MgHg2WN4 (space group I-42m) | SOGGA | volume 14.7 Å³/atom